When Na3SbAs2Cl2 [No. 42] is calculated with r²SCAN+D3(BJ) (remark: doubtful: it includes the strain energy of another functional's geometry), the energy of formation is -0.85 eV/atom.
When Bi-IV [Cmce] is calculated with DFT-PBE, the longest distance from Bi to its first shell of neighbours is 3.782 Å.
When Fe3SO6 [R3] (at 5 GPa) is calculated with DFT-PBEsol, the density of states within about 0.2 eV of the Fermi level is 0.701 states/eV per atom, the spin polarisation near the Fermi level is -64.85 % and the largest spin moment on one atom is 3.487 μB.
We ran PBE+D3 on Na2CaOF2 [No. 123] (uniaxial [001] strain of +0.5%) and found that its calculated smallest direct gap is 2.193 eV.
When MnCoB2 [No. 119] is calculated with PET-OMat-S (machine-learned potential), the energy of formation is -0.44 eV/atom.
When Hf3ZrCN3 [No. 25] (-3% isotropic strain within the (001) plane) is calculated with DFT-PBEsol, the longest distance from Zr to its first shell of neighbours is 2.308 Å and the strain normal to the (001) plane is 2.066 %.
We ran DFT-r2SCAN on Ca3MnO4F [Cc] and found that its net moment is 0.44 μB/atom.
When H2PbCr2As2O10 [No. 12] is calculated with DFT-PBE, the calculated band gap is 0.80 eV.